| Compound | Case | Method | Remark | gas permeation barrier, taken as the maximum insertion energy along the easiest path through the glass with respect to the free gas [eV] | Bottleneck energy of the easiest diffusion path through the glass, relative to the most stable site [eV] |
|---|---|---|---|---|---|
| amorphous SiO2 network | one CH4 molecule, at one supercell's bottleneck, ringed by 9 Si and 9 O atoms and centred 2.59 Å from the nearest atom of the empty host, with a closest H–O contact of 2.31 Å | r2SCAN on r2SCAN+rVV10 geometries | not checked against measurements; a learned potential made the glass | 0.46 | 0.55 |